Simulation summary

With HSE06, we obtain for vanadium replacing La in A-lanthanum oxide (in its lowest form at each charge) (remark: not checked against measurements) a change in formation energy at a hydrostatic volume change of -1.5% (charge +2, Fermi level at the valence band top) of 63 meV, a change in formation energy at a hydrostatic volume change of +1.5% (charge +2, Fermi level at the valence band top) of -83 meV, a change in formation energy at -2% biaxial strain in the (001) plane (charge +2, Fermi level at the valence band top) of -321 meV, a change in formation energy at +2% biaxial strain in the (001) plane (charge +2, Fermi level at the valence band top) of 338 meV, a change in formation energy at -1% strain under uniaxial stress along [100] in the most favourable orientation (charge +2, Fermi level at the valence band top) of 37 meV and a change in formation energy at +1% strain under uniaxial stress along [100] in the most favourable orientation (charge +2, Fermi level at the valence band top) of 51 meV.

With optB88-vdW//rev-vdW-DF2, we obtain for AlH₂F(a) → AlH₂(a) + F(a) on the Al-terminated (100) face of RuAl (remark: this method puts whole depositions too far uphill) a reaction energy (each species adsorbed separately) of 0.29 eV.

With ωB97X-D3(BJ), we obtain for the gas-phase reaction SiCl(CH3)3 + SiH(NH2)3 → SiH(CH3)3 + SiCl(NH2)3 (second reactant: a molecular model of a hydride on nitride; surface modeled: silicon nitride) a reaction entropy at 298 K and 1 bar of 0.2 J/(mol K) and a zero-point contribution to the reaction enthalpy of -0.2 kJ/mol.

With r2SCAN, we obtain for Ru_Ta substitutional defect in amorphous Ta₅₀C₂₅N₂₅ (mean over sites) (remark: a learned potential made the glass) a Bader charge of Ru of -0.01 e, a Bader volume of Ru of 16.2 Å³, a magnetic moment of Ru of 0.0 μB and a distance from Ru to its nearest atom of 2.03 Å.